Computed values

ωB97M-V//ωB97X-D3(BJ) predicts that the gas-phase dissociative electron attachment e⁻ + TeH(NMe2) → TeH + NMe2⁻ (remark: not checked against measurements) has a thermodynamic threshold (T = 0 K) of 1.15 eV.